Computed values

At the HSE level, LaHf2Cu3In6 [C2/m] shows a calculated band gap of 0.0 eV.